CuAsTe (P-3m1, no. 164) was studied in DFT (r2SCAN), where its density equals 5.898 g/cm³, its mean distance to the nearest neighbour equals 2.393 Å, its lattice constant a equals 4.152 Å, its lattice constant c equals 10.04 Å and its mean distance from the Te site to its 4 nearest neighbours equals 2.590 Å. Within hybrid DFT (HSE06), Mg2CoO3 (P-3m1) is found to have a calculated band gap of 3.91 eV. Within DFT (r2SCAN), the magnesium cadmium zinc selenide Mg2CdZn2Se5 (R3m, no. 160) is found to have a volume of 25.3 Å³/atom. the scandium telluride ScTe (P4/nmm, no. 129) was studied in DFT (r2SCAN), where its density of states within about 0.2 eV of the Fermi level equals 0.610 states/eV per atom, its mean Fermi velocity equals 3.878 10⁵ m/s, its Drude plasma energy (mean over directions) equals 3.328 eV, its Drude plasma energy (in the basal plane) equals 3.975 eV, its Drude plasma energy (along c) equals 1.272 eV and its resistivity times mean free path, ρλ (mean over directions) equals 19.62 10⁻¹⁶ Ω m². intermetallic Zn2GaAl (C2/m, no. 12) was studied in hybrid DFT (HSE06), where its volume equals 16.2 Å³/atom. Within DFT-PBEsol, Sc2GeSnO6 (R3, no. 146) is found to have an energy of formation of -2.44 eV/atom. Cu3Ni3Sn2 (Fmmm) was studied in vdW-DF-cx (remark: doubtful: it includes the strain energy of another functional's geometry), where its energy of mixing from Ni3Sn and Cu3Sn in the Pm-3m structure equals -1.308 meV/atom. Within hybrid DFT (HSE06), Nd2PtPdP2 (P-6m2) (on the lattice of La2PtPdP2) is found to have a net moment of 1.03 μB/atom. Within DFT-PBEsol, the lanthanum silver telluride LaAgTe (P4/nmm, no. 129) (under uniaxial strain of -1.5% in the [100] direction) (remark: without LO-TO splitting) is found to have a top optical phonon of 150 cm-1. Within DFT-PBEsol, the magnesium hafnium nitride MgHfN2 (R-3m, no. 166) (pressurized to 10 GPa) is found to have a volume of 10.6 Å³/atom. ZrTiPt (P4/nmm) was studied in PET-OMat-S (machine-learned potential), where its shear modulus (Hill average) equals 47.07 GPa, its Young's modulus (Hill average) equals 127.2 GPa, its elastic constant C11 equals 206.0 GPa, its elastic constant C12 equals 118.5 GPa, its elastic constant C13 equals 125.4 GPa and its elastic constant C33 equals 148.3 GPa. Within MACE-MPA-0 (machine-learned potential), Co8AgPd (C2/m) is found to have a shear modulus (Hill average) of 72.47 GPa, a Young's modulus (Hill average) of 189.7 GPa, a highest zone-centre vibration of the computed cell of 258.1 cm⁻¹, an energy of mixing from Co4Pd and Co4Ag in the Immm structure of 4.443 meV/atom, a Poisson's ratio (Hill average) of 0.308 and a longitudinal speed of sound in a polycrystal of 5.305 km/s. Within DFT (LDA), CdGePAs (I212121, no. 24) is found to have a lowest optical phonon at the zone centre (negative if imaginary) of 51.22 cm⁻¹. InAl2N3 (P-3m1) (at 9 GPa) was studied in PET-MAD-S 1.6 (machine-learned potential), where its volume equals 9.3 Å³/atom. PtS2Cl2 (C2/m, no. 12) was studied in rVV10, where its bulk modulus equals 39 GPa. Within DFT-PBEsol, cubic antiperovskite Sr3NSb is found to have a volume of 27.2 Å³/atom. Within DFT (r2SCAN), L12 TiIr3 is found to have a density of states within about 0.4 eV of the Fermi level of 0.698 states/eV per atom. Cd4Hg2S3TeSe2 (Cm, no. 8) (-1.2% biaxial strain parallel to (001)) was studied in GW (G0W0@r2SCAN), where its calculated band gap equals 0.67 eV. Within r2SCAN+D3(BJ)-ATM, VW2CN2 (C2, no. 5) (pressurized to 15 GPa) is found to have a volume of 9.3 Å³/atom. Within DFT-PBEsol, the indium gallium aluminum oxide In5GaAl2O12 (P1, no. 1) (+1% biaxial strain parallel to (100)) is found to have a lowest optical phonon at the zone centre (negative if imaginary) of 104.6 cm⁻¹, a mean electronic relative permittivity of 4.451 and a long-wavelength refractive index (mean over directions) of 2.110. intermetallic MnPbAl2 (I4/mmm, no. 139) (constrained to the MnGaAl2 lattice) was studied in DFT-PBEsol (remark: without LO-TO splitting), where its top optical phonon equals 396 cm-1. In4Al3NP6 (R3m, no. 160) was studied in SevenNet-0 (machine-learned potential) (remark: without LO-TO splitting), where its top optical phonon equals 486 cm-1. stannite Cu2ZnSiTe4 (I-42m, no. 121) was studied in DFT-PBEsol, where its lowest optical phonon at the zone centre (negative if imaginary) equals 51.86 cm⁻¹, its mean lattice thermal conductivity at 300 K equals 9.569 W/(m K), its lattice thermal conductivity across the c axis at 300 K equals 9.902 W/(m K), its lattice thermal conductivity along the c axis at 300 K equals 8.904 W/(m K) and its mean lattice thermal conductivity at 300 K with a single isotope of each element equals 9.851 W/(m K). the lanthanum yttrium selenide LaYSe2 (P4/mmm, no. 123) was studied in DFT-PBEsol, where its density of states within about 0.4 eV of the Fermi level equals 0.520 states/eV per atom, its highest zone-centre vibration of the computed cell equals 210.8 cm⁻¹ and its energy of mixing from LaSe and YSe in the Fm-3m structure equals 37.87 meV/atom. ThCdNAs (R-3m, no. 166) (under uniaxial strain of -0.75% in the [11-20] direction) was studied in hybrid DFT (HSE06), where its calculated band gap equals 1.01 eV. the lanthanum yttrium oxide LaY3O8 (Cm, no. 8) was studied in DFT-PBEsol, where its volume equals 13.1 Å³/atom. Within hybrid DFT (HSE06), intermetallic Nb3Ru (P4/mmm, no. 123) is found to have a density of states within about 0.4 eV of the Fermi level of 0.492 states/eV per atom and a highest zone-centre vibration of the computed cell of 260.5 cm⁻¹. Within DFT (LDA), the cobalt palladium silicide Co2PdSi2 (P4/mbm, no. 127) is found to have an energy of formation of -0.65 eV/atom. InGa2AlP4 (I-4) was studied in DFT (r2SCAN) (remark: without LO-TO splitting), where its top optical phonon equals 424 cm-1. In3Al2As5 (I-4m2) was studied in DFT-PBEsol (remark: without LO-TO splitting), where its top optical phonon equals 353 cm-1. AlB3N3Sb (R3m, no. 160) was studied in AM05, where its density of states within about 0.2 eV of the Fermi level equals 0.143 states/eV per atom. Within DFT-PBEsol, the lithium beryllium phosphide LiBeP (P63/mmc, no. 194) is found to have a lowest optical phonon at the zone centre (negative if imaginary) of -135.1 cm⁻¹.